Simulation summary

- MgCdCaO3 [C2/m]: DFT-r2SCAN calculated band gap 2.20 eV
- Si$_2$CN$_4$ (100) [Aea2], 8.3 Å thick film: DFT-PBE calculated band gap 3.63 eV
- K$_2$TaBiO$_6$ [Fm$\bar{3}$m]: DFT-r2SCAN highest zone-centre vibration of the computed cell 841.0 cm⁻¹
- AlN [F$\bar{4}$3m]: DFT-PBEsol formation energy -1.43 eV/atom [measured: AlN (wurtzite, P63mc): formation enthalpy = -318.4 kJ/mol, or -1.65 eV/atom (300 K)]
- MoTe$_4$Br, neutral Mo vacancy (V$_{\mathrm{Mo}}$) in a sheet, 36-site supercell: DFT (LDA) electron affinity 4.39 eV
- TaMoCN [P3m1]: DFT-PBE density of states within about 0.2 eV of the Fermi level 0.277 states/eV per atom, mean Fermi velocity 3.596 10⁵ m/s
- Be$_3$CdS$_2$Te$_2$ (11$\bar{2}$0) [R3m], 3.9 Å thick film: DFT-PBE electron affinity 3.29 eV
- TiNbC [P3m1]: DFT-PBE (remark: without LO-TO splitting) highest zone-center phonon 613 cm-1
- GeSb$_2$Se$_2$Te$_2$ [R3m], neutral Te vacancy (V$_{\mathrm{Te}}$) (3-fold site), pure-element reservoirs, 28-atom supercell: DFT (LDA) formation energy 1.47 eV
- ordered Ba$_{0.5}$Sr$_{0.5}$HfO$_{3}$ [No. 123]: DFT-PBE electron effective mass 0.49 m_e
- corundum-type Ti$_2$O$_3$: revPBE (remark: doubtful) density of states within about 0.4 eV of the Fermi level 0.467 states/eV per atom
- GeSc$_2$S$_4$ [I$\bar{4}$m2]: DFT (LDA) formation energy -1.53 eV/atom